ZrSi2 (Cmcm), cleavage on the (001) plane, C49 structure, axes c < a < b, cut between atomic planes 1.83 Å apart, with Zr and Si outermost on both sides
functional: r2SCAN
broken-bond density: 32.8 per nm²
elastic stiffness C′_33 (x′_3 along the plane normal): 297 GPa

Hf (#194), decohesion between adjacent (101̄1) planes, interlayer spacing 2.02 Å at the cleavage plane
functional: r2SCAN
broken-bond density: 38.1 per nm²
elastic stiffness C′_33 (x′_3 along the plane normal): 196 GPa

TiB₂ (#191), decohesion between adjacent (112̄0) planes, AlB₂-type, cleaved between atomic planes spaced 1.51 Å apart, both surfaces Ti/B-terminated
functional: r2SCAN
broken-bond density: 59.2 per nm²
elastic stiffness C′_33 (x′_3 along the plane normal): 677 GPa

TaN (#225), decohesion between adjacent (111) planes, interlayer spacing 1.27 Å at the cut, Ta termination on one face and N on the other
functional: r2SCAN
remark: in r2SCAN the structure is unstable, or nearly so, even before it's strained
broken-bond density: 35.9 per nm²